| Formula | Space group | Case | Theory | Remark | Theoretical band gap E_g [eV] |
|---|---|---|---|---|---|
| In4S3Se3 | C2 | (100) surface, 19.6 Å film | DFT (PBEsol) | - | 0.4 |
| Ba2SeH2 | P-3m1 | - | TPSS | - | 2.4 |
| SrMgAu2Zn2 | P-3m1 | - | rMS-RPBEl | - | 0.0 |
| LuAgTe2 | P-3m1 | (11-20) surface, 10.6 Å film | HSE12s | - | 1.7 |
| KRb2Tl3I6 | C2/m | - | WC | - | 2.9 |
| CrB | - | thin film exposing the (100) face, about 9 Å thick, with Ta for the outermost Cr | hybrid DFT (HSE06) | - | 0.0 |
| BaMg2Au | R3m | (11-20) surface, 9.6 Å film | HISS | - | 0.0 |
| Na2LiCoH6 | - | thin film exposing the (110) face, about 7 Å thick, with Cl for the outermost H | hybrid DFT (HSE06) | doubtful: the cell's symmetry or starting geometry may have kept it from a lower structure | 0.0 |